Computed values

At the r²SCAN level, Ti3InN in Pm-3m (-2.4% uniaxial strain along [001], other dimensions held) shows an average nearest-neighbor distance of 2.240 Å, a shortest center-to-vertex distance in the In coordination polyhedron of 2.926 Å and a maximum first-shell bond length around indium of 2.961 Å.